Calculated properties

HSEsol run on ScIrCo2 (P4/mmm) (remark: doubtful: a missing or small moment may come from starting with too little spin, or none) finished: density of electronic states g(E) within roughly 0.2 eV on either side of the Fermi level = 0.731 states/eV per atom, mean magnitude of the group velocity on the Fermi surface = 4.595 10⁵ m/s